Relaxed structures from a DFT study of S substituting for Ir at the metastable form of the coincidence interface of IrAl(110) with O-terminated α-quartz SiO2(0001)

They can include metastable forms and reference structures, such as a clean host or a free molecule. Learned potentials proposed many of the starting structures, and made any amorphous part.

A slab (Al63Ir62O72SSi30), relaxed in r2SCAN with the first 38 atoms held:
228
Lattice="0 8.4671 0 -14.9678 0 0 0 0 36.99" pbc="T T F"
Si -12.256 1.557 15.006
Si -9.775 5.786 15.06
Si -14.774 5.717 15.226
Si -7.332 1.705 15.258
Si -2.222 1.683 15.301
Si -4.748 5.97 15.283
O -13.635 0.93 15.491
O -1.036 4.882 15.821
O -11.019 5.281 15.92
O -5.954 1.797 16.132
O -8.52 5.962 16.1
O -3.39 6.124 16.163
O -8.517 1.455 16.341
O -11.308 1.643 16.339
O -3.344 1.231 16.429
O -0.981 1.627 16.401
O -5.862 5.511 16.428
O -13.757 5.891 16.5
Al -14.227 0.885 17.113
Al -2.142 5.131 17.144
Al -4.931 0.855 17.307
Al -7.631 5.021 17.32
Al -10.831 0.613 17.726
Al -10.921 5.033 17.654
Al -1.972 0.691 17.846
Al -7.91 0.736 17.88
Al -13.835 4.81 17.919
Ir -12.252 2.88 18.032
Al -4.904 4.964 17.968
Ir -9.26 7.102 18.038
Ir -6.34 2.924 18.108
Ir -0.523 2.973 18.095
Ir -9.247 3.054 18.079
Ir -3.344 3.057 18.126
Ir -12.515 7.248 18.087
Ir -3.443 7.165 18.106
Ir -0.326 7.245 18.101
Ir -6.288 7.28 18.102
O -8.824 2.952 6.514
O -11.393 7.229 6.543
O -6.108 7.231 6.51
O -13.981 2.894 6.646
O -3.603 3.051 6.63
O -1.385 7.302 6.621
O -7.116 6.484 7.527
O -4.644 2.229 7.55
O -2.301 6.431 7.624
O -9.701 2.217 7.654
O -12.214 6.389 7.65
O -14.852 2.112 7.756
Si -8.73 3.464 8.045
Si -11.306 7.662 8.098
Si -6.17 7.697 8.056
Si -13.903 3.36 8.193
Si -3.754 3.427 8.195
Si -1.389 7.649 8.201
O -6.808 0.617 8.504
O -9.349 4.85 8.517
O -12.015 0.507 8.655
O -14.563 4.719 8.698
O -4.459 4.768 8.689
O -2.093 0.486 8.785
O -7.459 3.13 8.983
O -9.996 7.36 8.995
O -12.627 3.032 9.122
O -5.005 7.326 9.11
O -0.152 7.267 9.161
O -2.623 3.03 9.277
Si -6.964 1.739 9.645
Si -9.468 5.98 9.658
Si -12.074 1.658 9.78
Si -14.565 5.891 9.804
Si -4.511 5.943 9.786
Si -2.115 1.631 9.915
O -10.606 1.93 10.395
O -5.558 2.007 10.407
O -13.08 6.163 10.37
O -8.036 6.238 10.37
O -3.054 6.185 10.444
O -0.652 1.861 10.552
O -8.055 1.227 10.717
O -10.54 5.472 10.757
O -13.095 1.181 10.947
O -0.588 5.445 11.016
O -5.55 5.531 10.958
O -3.148 1.18 11.085
Si -9.487 1.391 11.433
Si -11.979 5.676 11.455
Si -7.045 5.703 11.536
Si -4.633 1.497 11.635
Si -2.057 5.716 11.63
Si -14.518 1.443 11.663
O -9.904 8.415 12.017
O -12.435 4.268 12.089
O -7.541 4.272 12.092
O -5.276 0.182 12.309
O -2.623 4.38 12.342
O -0.018 0.105 12.436
O -9.354 2.452 12.642
O -11.88 6.798 12.609
O -14.399 2.65 12.729
O -2 6.88 12.746
O -4.549 2.64 12.776
O -7.028 6.758 12.768
Si -10.859 7.891 13.216
Si -13.341 3.73 13.312
Si -8.478 3.65 13.256
Si -6.183 7.949 13.447
Si -3.589 3.736 13.459
Si -1.029 7.919 13.508
O -11.647 0.684 13.802
O -9.445 4.783 13.837
O -14.136 4.961 13.961
O -7.19 0.519 14.159
O -1.987 0.582 14.168
O -4.541 4.838 14.159
O -12.412 3.056 14.43
O -9.993 7.246 14.401
O -7.553 3.096 14.466
O -2.667 3.044 14.601
O -5.19 7.352 14.591
O -0.245 7.178 14.695
Ir -9.372 0.67 20.047
Al -13.834 2.771 19.976
Al -10.835 2.798 20.022
Ir -12.358 4.908 20.048
Al -10.861 7.021 19.959
Al -1.872 7.025 20.028
Ir -12.334 0.679 20.074
Ir -6.378 0.693 20.111
Ir -3.385 0.688 20.08
Ir -0.397 0.72 20.089
Al -7.859 2.808 20.063
Al -4.867 2.787 20.082
Al -1.898 2.821 20.115
Ir -9.373 4.924 20.076
Ir -6.378 4.92 20.098
Ir -3.37 4.944 20.13
Ir -0.375 4.914 20.078
Al -13.871 7.047 20.098
Al -7.857 7.015 20.057
Al -4.875 7.048 20.112
Al -13.838 0.697 22.13
Al -10.874 0.686 22.131
Al -7.875 0.684 22.143
Al -1.889 0.693 22.135
Al -13.867 4.916 22.127
Al -10.851 4.92 22.123
Al -7.882 4.923 22.15
Al -4.873 0.687 22.163
Ir -12.356 2.807 22.168
Ir -9.366 2.786 22.176
Ir -6.375 2.799 22.209
Ir -3.387 2.807 22.201
Ir -0.371 2.795 22.194
Al -4.874 4.924 22.162
Al -1.869 4.925 22.168
Ir -12.348 7.019 22.167
Ir -9.375 7.042 22.176
Ir -6.378 7.03 22.209
Ir -3.367 7.031 22.21
Ir -0.39 7.049 22.183
Ir -12.353 0.685 24.263
Ir -9.37 0.681 24.274
Ir -6.382 0.667 24.289
Ir -3.377 0.676 24.263
Ir -0.372 0.681 24.27
Al -13.852 2.805 24.306
Al -10.861 2.795 24.29
Al -7.861 2.798 24.293
Al -4.893 2.796 24.317
Al -1.868 2.801 24.283
Ir -12.355 4.909 24.252
Ir -9.368 4.912 24.26
Ir -6.374 4.916 24.294
Ir -3.375 4.897 24.289
Ir -0.383 4.918 24.276
Al -13.848 7.032 24.254
Al -10.866 7.039 24.292
Al -7.889 7.03 24.299
Al -4.856 7.021 24.305
Al -1.871 7.026 24.316
Ir -3.363 2.753 26.341
Ir -12.391 7.053 26.344
Al -13.861 0.707 26.416
Al -10.865 0.688 26.447
Al -7.865 0.68 26.43
Al -4.911 0.676 26.386
Al -1.817 0.661 26.383
Ir -12.337 2.796 26.368
Ir -9.333 2.798 26.361
Ir -6.39 2.81 26.419
Ir -0.4 2.83 26.389
Al -13.853 4.909 26.402
Al -10.869 4.927 26.361
Al -7.872 4.922 26.414
Ir -9.384 7.049 26.37
Ir -6.369 7.02 26.382
Ir -3.37 6.978 26.382
Ir -0.329 7.015 26.365
Al -4.83 4.891 26.466
Al -1.954 4.901 26.521
Ir -3.365 0.544 28.364
Ir -12.363 4.843 28.407
Ir -9.387 5.032 28.403
Ir -9.381 0.555 28.515
Ir -6.331 0.643 28.522
Ir -0.381 0.805 28.504
Ir -12.352 0.864 28.52
Al -4.81 2.809 28.537
Ir -6.395 4.897 28.49
Ir -0.388 4.961 28.496
Al -4.858 6.981 28.455
Al -1.628 7.146 28.544
Al -13.905 2.848 28.633
Al -10.703 2.878 28.572
Al -11.042 7 28.568
Al -7.841 7.049 28.624
Ir -2.158 2.946 28.68
Ir -7.966 2.73 28.826
Ir -13.774 7.165 28.817
Al -2.66 4.884 29.783
S -4.732 5.666 30.34
Al -4.782 0.443 30.425
Al -10.866 0.698 30.412
Al -2.054 1.215 30.37
Al -8.045 4.489 30.394
Al -13.758 5.396 30.377

A slab (Al63Ir63O72Si30), relaxed in r2SCAN with the first 38 atoms held:
228
Lattice="0 8.4671 0 -14.9678 0 0 0 0 36.99" pbc="T T F"
Si -12.256 1.557 15.006
Si -9.775 5.786 15.06
Si -14.774 5.717 15.226
Si -7.332 1.705 15.258
Si -2.222 1.683 15.301
Si -4.748 5.97 15.283
O -13.635 0.93 15.491
O -1.036 4.882 15.821
O -11.019 5.281 15.92
O -5.954 1.797 16.132
O -8.52 5.962 16.1
O -3.39 6.124 16.163
O -8.517 1.455 16.341
O -11.308 1.643 16.339
O -3.344 1.231 16.429
O -0.981 1.627 16.401
O -5.862 5.511 16.428
O -13.757 5.891 16.5
Al -14.227 0.885 17.113
Al -2.142 5.131 17.144
Al -4.931 0.855 17.307
Al -7.631 5.021 17.32
Al -10.831 0.613 17.726
Al -10.921 5.033 17.654
Al -1.972 0.691 17.846
Al -7.91 0.736 17.88
Al -13.835 4.81 17.919
Ir -12.252 2.88 18.032
Al -4.904 4.964 17.968
Ir -9.26 7.102 18.038
Ir -6.34 2.924 18.108
Ir -0.523 2.973 18.095
Ir -9.247 3.054 18.079
Ir -3.344 3.057 18.126
Ir -12.515 7.248 18.087
Ir -3.443 7.165 18.106
Ir -0.326 7.245 18.101
Ir -6.288 7.28 18.102
O -8.824 2.95 6.51
O -11.392 7.229 6.537
O -6.109 7.23 6.504
O -13.981 2.893 6.641
O -3.603 3.051 6.626
O -1.386 7.302 6.617
O -4.643 2.227 7.546
O -7.114 6.482 7.524
O -12.213 6.388 7.645
O -2.299 6.429 7.622
O -9.7 2.216 7.65
O -14.85 2.11 7.752
Si -8.729 3.463 8.04
Si -11.305 7.661 8.093
Si -6.168 7.695 8.051
Si -13.901 3.359 8.189
Si -3.752 3.425 8.191
Si -1.387 7.648 8.196
O -6.807 0.614 8.5
O -9.347 4.848 8.514
O -12.014 0.505 8.651
O -14.561 4.717 8.695
O -4.457 4.766 8.686
O -2.091 0.484 8.783
O -7.456 3.128 8.977
O -9.994 7.358 8.989
O -12.624 3.03 9.116
O -5.001 7.324 9.102
O -0.148 7.266 9.154
O -2.62 3.028 9.271
Si -6.962 1.737 9.64
Si -9.467 5.979 9.654
Si -12.072 1.656 9.775
Si -14.563 5.89 9.8
Si -4.509 5.942 9.781
Si -2.113 1.63 9.911
O -10.604 1.928 10.391
O -5.557 2.005 10.403
O -13.078 6.161 10.366
O -8.035 6.237 10.365
O -3.053 6.184 10.441
O -0.651 1.86 10.549
O -8.054 1.227 10.712
O -10.538 5.472 10.753
O -13.094 1.181 10.942
O -0.587 5.447 11.012
O -5.549 5.532 10.952
O -3.147 1.181 11.081
Si -9.485 1.392 11.43
Si -11.976 5.677 11.451
Si -7.044 5.706 11.532
Si -4.631 1.499 11.631
Si -2.054 5.718 11.627
Si -14.515 1.445 11.661
O -9.9 8.418 12.018
O -12.431 4.272 12.09
O -7.538 4.276 12.092
O -5.273 0.187 12.311
O -2.618 4.384 12.344
O -0.014 0.109 12.438
O -9.353 2.457 12.635
O -11.878 6.802 12.603
O -14.396 2.653 12.724
O -1.998 6.885 12.739
O -4.547 2.646 12.769
O -7.026 6.763 12.761
Si -10.857 7.893 13.215
Si -13.339 3.731 13.311
Si -8.476 3.652 13.254
Si -6.182 7.951 13.445
Si -3.587 3.738 13.457
Si -1.027 7.921 13.506
O -11.646 0.684 13.802
O -9.444 4.783 13.838
O -14.136 4.961 13.962
O -7.19 0.518 14.16
O -1.986 0.582 14.169
O -4.54 4.838 14.159
O -12.412 3.055 14.43
O -9.993 7.245 14.4
O -7.553 3.095 14.464
O -2.668 3.043 14.6
O -5.19 7.35 14.589
O -0.245 7.177 14.693
Ir -9.376 0.67 20.047
Al -13.835 2.77 19.979
Al -10.839 2.796 20.024
Al -10.865 7.021 19.959
Al -1.87 7.026 20.027
Ir -12.338 0.679 20.08
Ir -6.379 0.694 20.107
Ir -3.384 0.688 20.08
Ir -0.396 0.72 20.092
Al -7.861 2.807 20.062
Al -4.868 2.787 20.081
Al -1.896 2.82 20.116
Ir -12.362 4.907 20.052
Ir -9.381 4.923 20.075
Ir -6.383 4.921 20.089
Ir -3.367 4.944 20.127
Ir -0.372 4.914 20.079
Al -13.869 7.048 20.099
Al -7.86 7.015 20.055
Al -4.876 7.048 20.109
Al -13.843 0.698 22.14
Al -10.878 0.685 22.135
Al -7.877 0.683 22.141
Al -1.889 0.696 22.139
Al -13.867 4.916 22.137
Al -10.862 4.919 22.124
Al -7.887 4.922 22.14
Al -4.876 4.924 22.149
Al -4.874 0.688 22.161
Ir -12.361 2.807 22.178
Ir -9.373 2.785 22.177
Ir -6.377 2.8 22.198
Ir -3.386 2.81 22.201
Ir -0.373 2.797 22.202
Al -1.864 4.925 22.164
Ir -12.353 7.02 22.175
Ir -9.384 7.04 22.174
Ir -6.382 7.029 22.194
Ir -3.365 7.032 22.203
Ir -0.388 7.051 22.184
Ir -12.358 0.685 24.275
Ir -9.376 0.676 24.277
Ir -6.383 0.662 24.272
Ir -3.377 0.681 24.262
Ir -0.379 0.683 24.284
Al -13.863 2.807 24.325
Al -10.867 2.793 24.299
Al -7.865 2.79 24.284
Al -4.892 2.788 24.309
Al -1.871 2.8 24.294
Ir -12.36 4.91 24.27
Ir -9.38 4.91 24.254
Ir -6.375 4.914 24.265
Ir -3.369 4.904 24.278
Ir -0.387 4.92 24.286
Al -13.852 7.033 24.27
Al -10.873 7.038 24.3
Al -7.894 7.032 24.282
Al -4.862 7.031 24.283
Al -1.861 7.036 24.301
Ir -6.372 7.01 26.343
Ir -3.354 7.012 26.347
Al -13.866 0.711 26.416
Al -7.852 0.671 26.423
Al -4.916 0.677 26.411
Al -1.85 0.671 26.429
Ir -3.366 2.749 26.353
Ir -12.343 2.798 26.383
Ir -9.341 2.788 26.369
Ir -6.405 2.796 26.376
Ir -0.422 2.831 26.416
Al -13.865 4.912 26.422
Al -10.858 4.924 26.389
Al -7.92 4.918 26.354
Al -4.803 4.87 26.393
Ir -9.385 7.048 26.376
Ir -0.344 7.026 26.377
Ir -12.393 7.052 26.366
Al -10.866 0.688 26.454
Al -1.967 4.907 26.535
Ir -6.378 4.868 28.291
Al -4.788 6.821 28.342
Ir -12.357 4.848 28.423
Ir -9.332 5.013 28.441
Ir -3.413 0.537 28.47
Ir -9.364 0.575 28.515
Ir -6.352 0.624 28.52
Ir -12.353 0.843 28.522
Ir -0.374 0.806 28.502
Ir -0.404 4.952 28.492
Al -13.893 2.846 28.641
Al -4.827 2.816 28.579
Al -10.696 2.877 28.583
Al -11 6.986 28.571
Al -7.819 7.043 28.623
Al -1.664 7.127 28.57
Ir -2.212 3.03 28.748
Ir -7.88 2.745 28.84
Ir -13.803 7.148 28.813
Al -2.956 4.917 29.937
Al -1.954 1.256 30.335
Al -10.859 0.686 30.397
Al -7.644 4.608 30.369
Al -13.781 5.373 30.377
Al -4.898 8.247 30.412
Ir -5.116 5.837 30.499

A slab (Al63Ir62O72SSi30), relaxed in r2SCAN with the first 38 atoms held:
228
Lattice="0 8.4671 0 -14.9678 0 0 0 0 36.99" pbc="T T F"
Si -12.256 1.557 15.006
Si -9.775 5.786 15.06
Si -14.774 5.717 15.226
Si -7.332 1.705 15.258
Si -2.222 1.683 15.301
Si -4.748 5.97 15.283
O -13.635 0.93 15.491
O -1.036 4.882 15.821
O -11.019 5.281 15.92
O -5.954 1.797 16.132
O -8.52 5.962 16.1
O -3.39 6.124 16.163
O -8.517 1.455 16.341
O -11.308 1.643 16.339
O -3.344 1.231 16.429
O -0.981 1.627 16.401
O -5.862 5.511 16.428
O -13.757 5.891 16.5
Al -14.227 0.885 17.113
Al -2.142 5.131 17.144
Al -4.931 0.855 17.307
Al -7.631 5.021 17.32
Al -10.831 0.613 17.726
Al -10.921 5.033 17.654
Al -1.972 0.691 17.846
Al -7.91 0.736 17.88
Al -13.835 4.81 17.919
Ir -12.252 2.88 18.032
Al -4.904 4.964 17.968
Ir -9.26 7.102 18.038
Ir -6.34 2.924 18.108
Ir -0.523 2.973 18.095
Ir -9.247 3.054 18.079
Ir -3.344 3.057 18.126
Ir -12.515 7.248 18.087
Ir -3.443 7.165 18.106
Ir -0.326 7.245 18.101
Ir -6.288 7.28 18.102
O -8.825 2.95 6.51
O -11.395 7.227 6.538
O -6.108 7.231 6.504
O -13.982 2.893 6.642
O -3.604 3.05 6.626
O -1.387 7.302 6.617
O -4.644 2.227 7.546
O -7.115 6.482 7.522
O -9.701 2.215 7.65
O -12.215 6.386 7.646
O -2.301 6.43 7.621
O -14.852 2.11 7.751
Si -8.73 3.462 8.041
Si -11.307 7.66 8.094
Si -6.169 7.695 8.051
Si -13.903 3.358 8.189
Si -3.754 3.425 8.191
Si -1.389 7.648 8.197
O -6.809 0.613 8.501
O -9.348 4.847 8.515
O -12.016 0.504 8.652
O -14.563 4.716 8.697
O -4.459 4.766 8.687
O -2.092 0.483 8.785
O -7.457 3.128 8.977
O -9.995 7.357 8.989
O -12.627 3.029 9.116
O -5.003 7.324 9.103
O -0.15 7.265 9.154
O -2.622 3.028 9.271
Si -6.964 1.737 9.641
Si -9.468 5.978 9.654
Si -12.074 1.655 9.776
Si -14.565 5.89 9.801
Si -4.511 5.942 9.782
Si -2.114 1.63 9.912
O -10.607 1.928 10.392
O -5.559 2.005 10.404
O -13.08 6.162 10.367
O -8.036 6.237 10.366
O -3.055 6.184 10.442
O -0.652 1.862 10.55
O -8.056 1.228 10.712
O -10.54 5.472 10.753
O -13.096 1.181 10.943
O -0.588 5.447 11.013
O -5.551 5.531 10.953
O -3.148 1.181 11.082
Si -9.487 1.392 11.43
Si -11.978 5.676 11.452
Si -7.045 5.705 11.532
Si -4.633 1.499 11.632
Si -2.057 5.718 11.628
Si -14.518 1.445 11.661
O -9.903 8.416 12.016
O -12.434 4.27 12.088
O -7.541 4.275 12.091
O -5.275 0.185 12.31
O -2.621 4.382 12.342
O -0.018 0.108 12.435
O -9.355 2.455 12.637
O -11.88 6.801 12.605
O -14.397 2.651 12.726
O -2 6.882 12.742
O -4.549 2.645 12.771
O -7.027 6.761 12.763
Si -10.858 7.892 13.215
Si -13.34 3.73 13.311
Si -8.477 3.651 13.254
Si -6.183 7.95 13.445
Si -3.588 3.737 13.457
Si -1.029 7.92 13.506
O -11.646 0.684 13.802
O -9.444 4.783 13.838
O -14.135 4.961 13.962
O -7.19 0.518 14.16
O -1.987 0.581 14.169
O -4.54 4.838 14.159
O -12.412 3.055 14.429
O -9.993 7.245 14.399
O -7.553 3.094 14.463
O -2.668 3.042 14.599
O -5.19 7.35 14.589
O -0.245 7.177 14.693
Ir -9.375 0.665 20.047
Al -13.835 2.762 19.977
Al -10.837 2.791 20.021
Al -10.863 7.015 19.958
Al -1.869 7.019 20.028
Ir -12.337 0.67 20.081
Ir -6.378 0.691 20.109
Ir -3.383 0.683 20.084
Ir -0.396 0.71 20.094
Al -7.86 2.803 20.062
Al -4.867 2.781 20.081
Al -1.895 2.813 20.116
Ir -12.359 4.901 20.051
Ir -9.378 4.919 20.074
Ir -6.381 4.918 20.091
Ir -3.367 4.937 20.132
Ir -0.372 4.908 20.079
Al -13.869 7.04 20.099
Al -7.861 7.012 20.052
Al -4.875 7.045 20.107
Al -13.84 0.687 22.136
Al -10.875 0.675 22.133
Al -7.878 0.681 22.139
Al -1.886 0.687 22.14
Al -13.861 4.904 22.125
Al -10.853 4.912 22.124
Al -7.891 4.916 22.137
Al -4.879 4.919 22.147
Al -4.874 0.686 22.162
Ir -12.356 2.796 22.176
Ir -9.372 2.778 22.177
Ir -6.374 2.798 22.204
Ir -3.386 2.798 22.213
Ir -0.372 2.788 22.202
Al -1.863 4.917 22.163
Ir -12.352 7.005 22.178
Ir -9.379 7.035 22.175
Ir -6.383 7.025 22.195
Ir -3.368 7.031 22.208
Ir -0.387 7.034 22.191
Ir -12.355 0.665 24.27
Ir -9.375 0.671 24.275
Ir -6.38 0.673 24.269
Ir -3.376 0.675 24.283
Ir -0.374 0.669 24.275
Al -13.854 2.784 24.31
Al -10.859 2.782 24.3
Al -7.874 2.79 24.279
Al -4.872 2.793 24.336
Al -1.879 2.789 24.301
Ir -12.358 4.897 24.275
Ir -9.374 4.907 24.262
Ir -6.383 4.911 24.269
Ir -3.375 4.907 24.276
Ir -0.372 4.905 24.287
Al -13.847 7.027 24.282
Al -10.866 7.029 24.292
Al -7.887 7.033 24.287
Al -4.88 7.031 24.282
Al -1.867 7.03 24.309
Ir -3.393 7.047 26.347
Al -13.858 0.677 26.424
Al -7.862 0.676 26.418
Al -4.916 0.694 26.398
Al -1.843 0.665 26.394
Ir -12.347 2.75 26.386
Ir -9.332 2.785 26.373
Ir -6.403 2.792 26.383
Ir -3.349 2.784 26.422
Ir -0.401 2.773 26.404
Al -13.822 4.893 26.403
Al -10.874 4.901 26.377
Al -7.879 4.927 26.384
Al -4.887 4.908 26.361
Al -1.884 4.92 26.385
Ir -9.388 7.046 26.368
Ir -6.377 7.046 26.359
Ir -0.341 7.033 26.383
Ir -12.369 7.057 26.388
Al -10.868 0.68 26.454
Ir -3.39 0.637 28.408
Ir -12.317 4.902 28.401
Ir -9.353 4.985 28.396
Ir -6.397 4.973 28.396
Ir -3.403 5.005 28.395
Ir -0.409 4.997 28.403
Ir -9.372 0.61 28.497
Ir -6.324 0.644 28.534
Ir -0.359 0.687 28.54
Al -1.887 7.06 28.506
Ir -12.417 0.842 28.59
Al -13.963 2.917 28.617
Al -10.742 2.867 28.566
Al -4.907 2.879 28.558
Al -10.871 6.981 28.57
Al -4.901 6.991 28.561
Al -7.853 7.057 28.606
Al -13.806 6.885 28.701
Ir -7.887 2.773 28.839
Ir -1.909 2.841 28.897
Al -1.922 4.728 30.328
S -13.853 8.413 30.345
Al -7.872 4.581 30.353
Al -4.829 0.646 30.49
Al -10.713 0.708 30.477
Al -2.137 1.103 30.504

A slab (Al63Ir63O72Si30), relaxed in r2SCAN with the first 38 atoms held:
228
Lattice="0 8.4671 0 -14.9678 0 0 0 0 36.99" pbc="T T F"
Si -12.256 1.557 15.006
Si -9.775 5.786 15.06
Si -14.774 5.717 15.226
Si -7.332 1.705 15.258
Si -2.222 1.683 15.301
Si -4.748 5.97 15.283
O -13.635 0.93 15.491
O -1.036 4.882 15.821
O -11.019 5.281 15.92
O -5.954 1.797 16.132
O -8.52 5.962 16.1
O -3.39 6.124 16.163
O -8.517 1.455 16.341
O -11.308 1.643 16.339
O -3.344 1.231 16.429
O -0.981 1.627 16.401
O -5.862 5.511 16.428
O -13.757 5.891 16.5
Al -14.227 0.885 17.113
Al -2.142 5.131 17.144
Al -4.931 0.855 17.307
Al -7.631 5.021 17.32
Al -10.831 0.613 17.726
Al -10.921 5.033 17.654
Al -1.972 0.691 17.846
Al -7.91 0.736 17.88
Al -13.835 4.81 17.919
Ir -12.252 2.88 18.032
Al -4.904 4.964 17.968
Ir -9.26 7.102 18.038
Ir -6.34 2.924 18.108
Ir -0.523 2.973 18.095
Ir -9.247 3.054 18.079
Ir -3.344 3.057 18.126
Ir -12.515 7.248 18.087
Ir -3.443 7.165 18.106
Ir -0.326 7.245 18.101
Ir -6.288 7.28 18.102
O -8.825 2.951 6.511
O -11.392 7.229 6.538
O -6.109 7.23 6.506
O -13.98 2.894 6.642
O -3.603 3.051 6.626
O -1.385 7.302 6.617
O -4.644 2.228 7.547
O -7.115 6.482 7.525
O -12.214 6.389 7.645
O -2.3 6.431 7.622
O -9.701 2.216 7.651
O -14.851 2.111 7.752
Si -8.729 3.463 8.041
Si -11.305 7.662 8.094
Si -6.169 7.696 8.052
Si -13.901 3.36 8.189
Si -3.754 3.426 8.191
Si -1.388 7.649 8.197
O -6.809 0.615 8.5
O -9.348 4.848 8.514
O -12.013 0.507 8.65
O -14.561 4.719 8.694
O -4.458 4.767 8.685
O -2.091 0.486 8.782
O -7.457 3.129 8.977
O -9.995 7.359 8.989
O -12.625 3.031 9.117
O -5.003 7.325 9.104
O -0.15 7.267 9.156
O -2.622 3.03 9.272
Si -6.963 1.738 9.64
Si -9.467 5.979 9.654
Si -12.073 1.657 9.775
Si -14.564 5.891 9.8
Si -4.51 5.942 9.782
Si -2.114 1.631 9.911
O -10.605 1.929 10.392
O -5.558 2.005 10.403
O -13.079 6.162 10.366
O -8.035 6.237 10.366
O -3.054 6.184 10.441
O -0.652 1.861 10.55
O -8.055 1.227 10.713
O -10.539 5.473 10.754
O -13.095 1.181 10.942
O -0.587 5.446 11.012
O -5.549 5.531 10.953
O -3.148 1.18 11.081
Si -9.486 1.392 11.43
Si -11.977 5.677 11.452
Si -7.044 5.705 11.532
Si -4.631 1.499 11.631
Si -2.055 5.718 11.627
Si -14.517 1.445 11.66
O -9.902 8.417 12.017
O -12.433 4.271 12.089
O -7.54 4.275 12.092
O -5.274 0.186 12.31
O -2.619 4.383 12.342
O -0.016 0.109 12.436
O -9.353 2.455 12.637
O -11.879 6.802 12.604
O -14.396 2.652 12.725
O -1.999 6.884 12.74
O -4.547 2.645 12.77
O -7.026 6.762 12.762
Si -10.858 7.892 13.215
Si -13.339 3.731 13.311
Si -8.476 3.652 13.254
Si -6.182 7.95 13.445
Si -3.587 3.737 13.457
Si -1.028 7.92 13.506
O -11.646 0.684 13.802
O -9.444 4.783 13.838
O -14.136 4.961 13.962
O -7.189 0.519 14.16
O -1.986 0.582 14.169
O -4.54 4.838 14.159
O -12.412 3.055 14.429
O -9.993 7.245 14.399
O -7.553 3.095 14.464
O -2.668 3.043 14.6
O -5.19 7.35 14.59
O -0.245 7.177 14.692
Ir -9.369 0.67 20.045
Al -13.836 2.768 19.975
Al -10.834 2.796 20.02
Ir -12.358 4.907 20.044
Al -10.861 7.02 19.957
Al -1.873 7.022 20.028
Ir -12.336 0.678 20.07
Ir -6.376 0.693 20.113
Ir -3.389 0.685 20.087
Ir -0.403 0.715 20.086
Al -7.856 2.807 20.064
Al -4.869 2.784 20.085
Al -1.901 2.817 20.117
Ir -9.372 4.922 20.074
Ir -6.379 4.919 20.096
Ir -3.372 4.938 20.137
Ir -0.377 4.912 20.073
Al -13.871 7.045 20.095
Al -7.857 7.015 20.055
Al -4.877 7.046 20.112
Al -13.844 0.695 22.119
Al -10.87 0.682 22.117
Al -7.866 0.684 22.147
Al -1.894 0.691 22.136
Al -13.863 4.911 22.117
Al -10.849 4.919 22.119
Al -7.887 4.92 22.146
Al -4.88 0.687 22.177
Ir -12.355 2.806 22.161
Ir -9.364 2.783 22.175
Ir -6.37 2.801 22.215
Ir -3.391 2.799 22.224
Ir -0.38 2.793 22.19
Al -4.879 4.922 22.161
Al -1.869 4.92 22.166
Ir -12.351 7.014 22.16
Ir -9.372 7.041 22.173
Ir -6.379 7.027 22.206
Ir -3.373 7.033 22.218
Ir -0.394 7.04 22.18
Ir -12.351 0.674 24.23
Ir -0.387 0.675 24.249
Ir -9.369 0.675 24.267
Ir -6.375 0.673 24.299
Ir -3.38 0.673 24.302
Al -13.861 2.799 24.286
Al -10.858 2.796 24.282
Al -7.868 2.793 24.289
Al -1.88 2.795 24.304
Ir -12.357 4.912 24.253
Ir -9.367 4.913 24.263
Ir -6.376 4.913 24.288
Ir -3.378 4.913 24.3
Ir -0.38 4.907 24.268
Al -13.852 7.028 24.26
Al -10.862 7.033 24.281
Al -7.879 7.036 24.299
Al -4.881 7.034 24.309
Al -1.871 7.03 24.316
Al -4.874 2.79 24.359
Al -13.862 0.682 26.32
Ir -12.354 2.767 26.331
Ir -0.346 7.02 26.341
Ir -12.357 7.071 26.336
Al -10.829 0.692 26.417
Al -7.899 0.677 26.437
Al -1.876 0.674 26.4
Ir -9.34 2.798 26.366
Ir -6.408 2.788 26.408
Ir -3.354 2.793 26.428
Ir -0.404 2.792 26.391
Al -13.817 4.917 26.385
Al -10.897 4.912 26.376
Al -7.874 4.93 26.398
Al -4.882 4.906 26.403
Al -1.872 4.922 26.41
Ir -9.382 7.042 26.367
Ir -6.372 7.049 26.389
Ir -3.389 7.044 26.393
Al -4.88 0.696 26.471
Ir -0.313 0.583 28.374
Ir -12.437 0.755 28.385
Ir -12.363 4.903 28.401
Ir -9.375 4.979 28.396
Ir -6.403 4.969 28.426
Ir -3.354 4.953 28.443
Ir -0.359 5.013 28.413
Ir -6.402 0.631 28.526
Ir -3.354 0.652 28.523
Al -10.782 2.844 28.541
Al -1.855 7.055 28.539
Ir -9.447 0.607 28.562
Al -13.962 2.852 28.609
Al -4.894 2.87 28.572
Al -10.91 6.973 28.552
Al -4.878 6.973 28.577
Al -7.897 7.054 28.632
Ir -7.912 2.772 28.828
Al -13.818 6.966 28.939
Ir -1.732 2.758 29.006
Al -1.85 4.704 30.348
Al -11.077 0.596 30.447
Al -4.893 0.649 30.393
Al -7.907 4.576 30.357
Ir -13.531 0.277 30.67
Al -0.787 1.321 30.67
